We ran r2SCAN on antimony-121 Mössbauer spectra of Au5Sb (C2/m) and found that its isomer shift against InSb (Sb) is -3.70 mm/s, its quadrupole coupling (Sb) is -1.35 mm/s, its field gradient Vzz (Sb) is 3.09 ×10²¹ V/m² and its field gradient's asymmetry (Sb) is 0.20. We ran r2SCAN+rVV10 shifted to the HSE06 gap on C20H11Br2NO2 (P-1) and found that its refractive index at long wavelengths is 1.95, its electronic permittivity is 3.79, its refractive index at 589 nm is 2.09, its birefringence at long wavelengths is 0.571, its birefringence at 589 nm is 0.719 and its onset of direct absorption at 1 per μm is 2.58 eV. When Sc2RhGe3 (Cm) is calculated with r2SCAN, the reflectance (450 nm) is 54 %, the reflectance (550 nm) is 55 %, the reflectance (633 nm) is 55 % and the reflectance (650 nm) is 55 %. When BaSrCuGe3 (Fmmm) is calculated with r2SCAN, the mean interband ε2 from 800 to 2500 nm is 15. We ran r2SCAN+U on Ruddlesden-Popper Cr2O7Sr3 (I4/mmm) and found that its nearest neighbours (Cr–O) is 1.89 Å and its nearest neighbours (Sr–O) is 2.52 Å. We ran r2SCAN on HPu3Sn (Pm-3m) and found that its sizes of spin moments (with spin-orbit coupling, Pu) is 4.60 μB, its sizes of spin moments (with spin-orbit coupling, Sn) is 0.26 μB and its net spin moment (with spin-orbit coupling) is 18.23 μB per formula unit. We ran r2SCAN on BaInNi2 (Cmcm) and found that its formation energy is -0.2 eV per atom. We ran r2SCAN+rVV10 on GeMnSe4Tl2 (I-42m) and found that its energy above hull is 0.0 meV/atom, its cohesive energy is 3.45 eV/atom, its density is 6.74 g/cm³ and its formation energy with spin-orbit coupling is -0.530 eV/atom.